DFT results

## α-quartz SiO2(0001) with 9.7 geminal silanols per nm², after adding 5.6 HF per nm², one impact of a neutral 50 eV Ar atom, incident along the normal, aimed at a point 0.1 Å from the highest Si atom, on a line that passes 0.63 Å from O 3.1 Å above the top and 0.63 Å from H 2.6 Å above the top, slab at 0 K, at the moment of the greatest force on the projectile
r2SCAN results
remark: not checked against measurements; one trajectory, not a mean
potential energy relative to the slab at rest and the projectile at infinity: 13.20 eV

## bare Si0.5Ge0.5(100), with buckled dimers (p(2×2)), one impact of a neutral 5 eV H atom, incident along the normal, aimed at a point 0.1 Å from the highest Si atom, on a line that passes 0.10 Å from Si 0.9 Å below the top and 1.97 Å from Ge 3.1 Å below the top, slab at 0 K, at the moment of the greatest force on the projectile
r2SCAN+rVV10 on r2SCAN geometries results
remark: not checked against measurements; one trajectory, not a mean
potential energy relative to the slab at rest and the projectile at infinity: 4.69 eV

## bare Ru(0001), one impact of a neutral 50 eV Ar atom, incident along the normal, aimed at a point 0.1 Å from the highest Ru atom, on a line that passes 0.10 Å from Ru at the top and 1.48 Å from Ru 2.0 Å below the top, slab at 0 K, at the moment of the greatest force on the projectile
r2SCAN results
remark: not checked against measurements; one trajectory, not a mean
potential energy relative to the slab at rest and the projectile at infinity: 36.86 eV

## clean amorphous Al2O3 surface, one impact of a neutral 15 eV Ar atom, normal incidence, impact line 0.79 Å from an O atom 0.6 Å below the top and 0.88 Å from an Al atom 1.2 Å below the top, slab at 0 K, at peak force on the projectile
PBEsol on r2SCAN geometries results
remark: not checked against measurements; one trajectory, not a mean; a learned potential made the glass
potential energy relative to the slab at rest and the projectile at infinity: 8.68 eV

## GaN(0001) with 75% of a monolayer of Cl, counted per top Ga atom, one impact of a neutral 25 eV Ar atom, normal incidence, aimed 0.1 Å from the highest Ga atom, on a line passing 1.78 Å from Cl 1.8 Å above the top and 1.85 Å from Cl 1.8 Å above the top, slab at 0 K, at the moment of greatest force on the projectile
r2SCAN results
remark: not checked against measurements; one trajectory, not a mean
potential energy relative to the slab at rest and the projectile at infinity: 10.87 eV